Computed values

Compound	Theory	Remark	Bond dissociation enthalpy at 298 K [kJ/mol]	Reaction entropy at 298 K and 1 bar [J/(mol K)]
gas-phase reaction Bi(tBu)Cl2 → BiCl2 + tBu	PBE0-D3(BJ)	not checked against measurements	178.8	196